Computed values

- hexagonal antiperovskite Ba₃BiN, conduction-band electrons: HSE06 + spin-orbit coupling maximum S²σ/τ at 300 K for abs(S) ≥ 100 μV/K 6.3 ×10¹⁰ W/(m K² s), maximum S²σ/τ at 600 K for abs(S) ≥ 100 μV/K 31 ×10¹⁰ W/(m K² s)
- Au₃₁Mn₉ (P4/m, #83): r2SCAN + spin-orbit coupling magneto-crystalline anisotropy energy density K_MCA 0.21 MJ/m³, MAE 0.098 meV per magnetic atom
- AtCa₂N₂ (C2/c, #15): r2SCAN shifted to the HSE06 gap 589 nm refractive index 2.25
- AuScZr (Pnma, #62): r2SCAN meta-GGA gold electric field gradient (V_zz) 9.30 ×10²¹ V/m², asymmetry parameter of the electric field gradient at Au 0.89, modulus of the gold nuclear quadrupole coupling e²Qq/h 123 MHz, position of the highest-frequency peak in the gold NQR spectrum 69.1 MHz